Computed values

* PbHg2BeS4 in P-42m: DFT-r2SCAN (remark: doubtful: the cell and its end members may not have kept one structure) BeHg3S4–BePb3S4 mixing energy (P-43m endmembers as reference) 16.53 meV/atom